Simulation summary

formula, symmetry, case, method, remark, "binding energy to the dislocation (positive if they attract, charge +1) [eV]"
SiC (silicon carbide), "F-43m, cubic", "phosphorus replacing carbon at the silicon core of the Lomer edge dislocation, Burgers vector 1/2⟨110⟩, line along ⟨110⟩, glide plane (001), core structure: 5/7 ring, one defect per 12.3 Å of line", r²SCAN, this method missed its lab check in Si; the crystal between the cell's cores is strongly sheared, 3.19